Simulation summary

Task: estimate the PBE+D3(BJ) result for SnCdO2 in P4mm (on the lattice of SnZnO2).
Answer: electron effective mass 0.34 mₑ

Q: What does PBEsol give for monoclinic Ge<sub>2</sub>HfN<sub>4</sub> in Pm, monoclinic (+4.5% (010) biaxial strain)?
A: The electron effective mass is 0.27 mₑ.

Task: estimate the vdW-DF-cx result for rhombohedral ordered Cd<sub>0.625</sub>Zn<sub>0.375</sub>S<sub>0.125</sub>Se<sub>0.875</sub> in R3m, rhombohedral.
Answer: electron effective mass 0.08 mₑ

Q: What does LDA give for hexagonal AlN in P6<sub>3</sub>/mmc, hexagonal (at 1.5 GPa)?
A: The electron effective mass is 0.28 mₑ.

Task: estimate the GLLB-SC result for MgZnSc4O8 in F-43m (+1.2% uniaxial strain along [001]).
Answer: electron effective mass 0.57 mₑ

Q: What does rev-vdW-DF2 give for orthorhombic AlB<sub>3</sub>N<sub>2</sub>As<sub>2</sub> in Pmm2, orthorhombic?
A: The electron effective mass is 0.47 mₑ.

Task: estimate the LDA result for trigonal La<sub>2</sub>YLuO<sub>6</sub> in P3m1, trigonal.
Answer: electron effective mass 1.30 mₑ

Q: What does GFN1-xTB (tight binding) give for an ultrathin sheet of ZrPtS<sub>2</sub>Se<sub>2</sub> (in-plane uniaxial ε = +3%, ⊥ shortest lattice translation, other dimensions kept constant) (remark: doubtful)?
A: The electron effective mass is 0.62 mₑ.

Task: estimate the r2SCAN result for hexagonal ordered InSe<sub>0.5</sub>S<sub>0.5</sub> in P-6m2, hexagonal.
Answer: electron effective mass 0.14 mₑ

Q: What does LDA give for tetragonal ordered Ba<sub>0.5</sub>Sr<sub>0.5</sub>TiO<sub>3</sub> in P4/mmm, tetragonal (at 12 GPa)?
A: The electron effective mass is 0.50 mₑ.

Q: What does r2SCAN give for CdZn3O4 in Pm (+1.5% biaxial strain in the (001) plane)?
A: The electron effective mass is 0.13 mₑ.

Q: What does PBEsol give for orthorhombic In<sub>2</sub>GaP<sub>3</sub> in Imm2, orthorhombic (under uniaxial strain of -1.6% in the [010] direction)?
A: The electron effective mass is 0.07 mₑ.

Q: What does PBEsol give for a sheet of Hf2TiS6?
A: The electron effective mass is 0.50 mₑ.

Q: What does PBEsol give for tetragonal SrHfS<sub>3</sub> in P4mm, tetragonal?
A: The electron effective mass is 0.24 mₑ.

Task: estimate the PBEsol result for an ultrathin sheet of CdPbO<sub>2</sub> (-1% in-plane biaxial strain).
Answer: electron effective mass 0.72 mₑ

Task: estimate the TASK result for cubic antiperovskite Na<sub>3</sub>OCl (+2% biaxial strain parallel to (111), zero out-of-plane strain).
Answer: electron effective mass 0.46 mₑ

Task: estimate the r2SCAN result for rhombohedral YAl<sub>2</sub>GaO<sub>6</sub> in R3, rhombohedral.
Answer: electron effective mass 0.40 mₑ

Q: What does PBE give for orthorhombic PbCd<sub>4</sub>Se<sub>5</sub> in Imm2, orthorhombic (+1.5% (010) biaxial strain) (remark: doubtful)?
A: The electron effective mass is 0.79 mₑ.

Q: What does PBEsol give for monoclinic YGaAl<sub>2</sub>N<sub>4</sub> in Pm, monoclinic?
A: The electron effective mass is 0.26 mₑ.

Q: What does PBE give for tetragonal Bi<sub>2</sub>ScAlO<sub>6</sub> in P4/mmm, tetragonal?
A: The electron effective mass is 0.17 mₑ.

Q: What does PBE give for w-BN in P6<sub>3</sub>mc, hexagonal (-1.6% (11-20) biaxial strain)?
A: The electron effective mass is 0.41 mₑ.

Q: What does PBEsol give for cubic AlGe<sub>2</sub>TaO<sub>6</sub> in Fm-3m, cubic (at 7.5 GPa)?
A: The electron effective mass is 0.27 mₑ.

Task: estimate the r2SCAN result for monoclinic ordered In<sub>0.2</sub>Ga<sub>0.6</sub>Al<sub>0.2</sub>Sb<sub>0.2</sub>As<sub>0.8</sub> in Cm, monoclinic.
Answer: electron effective mass 0.05 mₑ

Q: What does PBEsol give for orthorhombic SrZrO<sub>3</sub> in Cmcm, orthorhombic?
A: The electron effective mass is 0.60 mₑ.

Task: estimate the r2SCAN result for monoclinic ordered In<sub>0.75</sub>Al<sub>0.25</sub>N in Cm, monoclinic (-1.5% (001) biaxial strain).
Answer: electron effective mass 0.11 mₑ

Q: What does LDA give for orthorhombic In<sub>2</sub>O<sub>3</sub> in Pbcn, orthorhombic (+1.5% biaxial strain parallel to (001), zero out-of-plane strain)?
A: The electron effective mass is 0.12 mₑ.
Measurements on unstrained In2O3 (Ia-3) find an electron mass of 0.3 m_e (density-of-states).

Q: What does PBE give for orthorhombic PbZrO<sub>3</sub> in Pnma, orthorhombic (under uniaxial strain of +1% in the [010] direction)?
A: The electron effective mass is 0.43 mₑ.

Q: What does PBEsol give for monoclinic HfGeSiO<sub>6</sub> in P2, monoclinic?
A: The electron effective mass is 0.64 mₑ.

Q: What does revTPSS give for tetragonal Sr<sub>2</sub>AlNbO<sub>6</sub> in I4/m, tetragonal?
A: The electron effective mass is 0.88 mₑ.

Task: estimate the PBEsol result for monoclinic AgHgSbS<sub>3</sub> in Cc, monoclinic.
Answer: electron effective mass 0.58 mₑ

Q: What does PBEsol give for orthorhombic YPb<sub>2</sub>NbO<sub>6</sub> in Amm2, orthorhombic?
A: The electron effective mass is 0.44 mₑ.

Task: estimate the optB88-vdW result for HfSiC2 in P63mc.
Answer: electron effective mass 0.54 mₑ